First-principles data

- rhombohedral NiPt intermetallic (space group R-3m, No. 166), (11-20) surface plane, thickness t = 8.1 Å: DFT-PBE workfunction 4.9 eV
- WC-type niobium nitride, (11-20) surface plane, thickness t = 10.3 Å: revPBE workfunction 3.5 eV [experiment: NbN (phase not stated): work function = 3.92 eV]